Simulation summary

Task: estimate the DD-PBE0 on HSE06 geometries result for the Zr–Na complex (Zr<sub>Si</sub>–Na<sub>i</sub>) in quartz (silicon(IV) oxide) (P3<sub>2</sub>21, #154) (charge 0, spin 1/2, about C1 symmetry, nucleus: Zr with 4 O at 1.97 to 2.06 Å, part of the defect and with the most spin) (remark: this charge is never the stable one).
Answer: N↑ − N↓ in the atom's Voronoi cell 0.714 electrons

Task: estimate the r²SCAN result for a Zn atom (bonded to 4 O; 2.59 Å from the defect) at interstitial H (charge -1; as a hydroxyl; nearest metals Zn at 2.5 Å, Zn at 2.6 Å, Zn at 2.6 Å, In at 2.7 Å and In at 2.8 Å) in amorphous In-Zn oxide (In:Zn = 2:1) (remark: such values missed their lab check; a learned potential made the glass; it may ionize in a larger cell; metals trap two of the electrons, and in HSE06 such forms are almost never as stable as charge +1).
Answer: ⁶⁷Zn quadrupolar coupling constant C_Q 34.5 MHz and asymmetry parameter of the nuclear quadrupole interaction 0.59

Task: estimate the PW6B95-D3(BJ)//ωB97X-D3(BJ) result for the gas-phase ligand exchange Rh(acac)(cod) + AlCl3 → Rh(cod)Cl + Al(acac)Cl2 (acac: acetylacetonate, cod: 1,5-cyclooctadiene) (remark: not checked against measurements).
Answer: H(products) − H(reactants) at 298 K -93.0 kJ/mol

Q: What does r2SCAN+rVV10 give for diamond(100)-(2×1), with one H on each dimer atom, after replacing 11.9 H per nm² by Br (1.01 nm² supercell) (remark: a rebuilt layer, which a real surface needn't reach; this method missed its lab check on level shifts)?
A: The E<sub>VBM</sub> − E<sub>vac</sub> for the upper half of the slab is -4.92 eV and the conduction band edge of the slab's upper half on the absolute (vacuum) scale is -4.46 eV.

Task: estimate the transition-state theory with Eckart tunneling on PW6B95-D3(BJ)//ωB97X-D3(BJ) result for the silyl-transfer reaction VCl<sub>4</sub> + Si<sub>2</sub>Cl<sub>6</sub> → V(SiCl<sub>3</sub>)Cl<sub>3</sub> + SiCl<sub>4</sub> in the gas phase (remark: not checked against measurements).
Answer: log10 k at 100 °C (high-pressure limit, k in cm³ molecule⁻¹ s⁻¹) -43.2, log10 k at 200 °C (high-pressure limit, k in cm³ molecule⁻¹ s⁻¹) -37.2, log10 k at 300 °C (high-pressure limit, k in cm³ molecule⁻¹ s⁻¹) -33.3 and log10 k at 400 °C (high-pressure limit, k in cm³ molecule⁻¹ s⁻¹) -30.6

Q: What does HSE06 on r2SCAN geometries give for an O atom (bonded to 2 Ga and 1 Zn; 3.71 Å from the defect) at interstitial H (charge -1; as H on metal; nearest metals In at 1.7 Å, Zn at 2.7 Å, Zn at 2.9 Å, Ga at 3.3 Å and Ga at 3.8 Å) in amorphous multicomponent oxide with In, Ga and Zn cations in a mole ratio of 2:3:1 (remark: such values missed their lab check; a learned potential made the glass; usually not the lowest form at this charge; includes a lasting rearrangement of the glass; the sign means little, as η is near 1)?
A: The C_Q(¹⁷O) is 5.57 MHz.

Task: estimate the r2SCAN+rVV10 result for rutile TiO2 with 3 Ta for Ti and 1 Li for Ti in 16 formula units (lowest arrangement found, stress-free, space group Cm) (remark: not checked against measurements; the rutile cell can't hold a distortion that may lower it).
Answer: O-projected weight of the valence band edge 0.97, Ti contribution to the conduction band minimum 0.89, O contribution to the conduction band minimum 0.06 and Ta contribution to the conduction band minimum 0.06

Task: estimate the binary-encounter-Bethe (BEB) theory on G0W0 levels//ωB97X-D3(BJ) result for gaseous SiH2(NCO) (name: dihydrido(isocyanato)silicon) (remark: not checked against measurements).
Answer: Maxwellian electron-impact ionization rate coefficient at T<sub>e</sub> = 2 eV 2.3e-16 m³/s, Maxwellian electron-impact ionization rate coefficient at T<sub>e</sub> = 3 eV 1.8e-15 m³/s, Maxwellian electron-impact ionization rate coefficient at T<sub>e</sub> = 5 eV 1.1e-14 m³/s and Maxwellian electron-impact ionization rate coefficient at T<sub>e</sub> = 10 eV 5.8e-14 m³/s

Task: estimate the HSE result for Se at the N position (Se<sub>N</sub>) in YAl<sub>3</sub>N<sub>4</sub> (Cm, #8) (ordered-alloy cell, site 2a, Al coordination number 4, mean interatomic distance to these Al atoms 2.02 Å) (remark: a further charge may be stable; this method missed its lab check).
Answer: highest stable charge state 1 e and lowest thermodynamically stable charge state 0.00 e

Task: estimate the HSE06 on r2SCAN geometries result for an O atom (bonded to 3 Ga; 2.38 Å from the defect) at interstitial H (charge +1; as a hydroxyl; nearest metals Ga at 2.4 Å, Ga at 2.4 Å, Ga at 2.5 Å, Ga at 2.9 Å and Zn at 3.1 Å) in amorphous Ga-Zn mixed oxide with a molar Ga-to-Zn ratio of 5:1 (remark: such values missed their lab check; a learned potential made the glass).
Answer: C_Q(¹⁷O) 6.65 MHz

Q: What does HSE06 on r2SCAN geometries give for an O atom (bonded to 2 In and 1 Zn; 3.61 Å from the defect) at interstitial H (charge +1; as a hydroxyl; nearest metals In at 2.5 Å, In at 2.5 Å, In at 2.8 Å, In at 3.0 Å and In at 3.3 Å) in amorphous multicomponent oxide with In, Ga and Zn cations in a mole ratio of 4:1:1 (remark: such values missed their lab check; a learned potential made the glass)?
A: The C_Q(¹⁷O) is 4.55 MHz.

Q: What does r2SCAN+rVV10 give for Au/Al(111) (single adatom, 1.5% biaxial tensile strain)?
A: The energy change on swapping places with a surface atom is 0.141 eV.